First-principles data

| Compound | Space group | Case | Theory | Result |
|---|---|---|---|---|
| alpha-Li3BO3 | - | Zn-on-Li substitution, site 4e at 0.22 0.02 0.89 | r2SCAN with HSE06 band edges | luminescence band width at room temperature for capture of a hole by the defect with charge -1 0.87 eV |
| Ag2MgSiS4 | I-4 | S vacancy | r2SCAN with HSE06 band edges | emission linewidth at room temperature for electron capture by the +2 charge state 0.48 eV |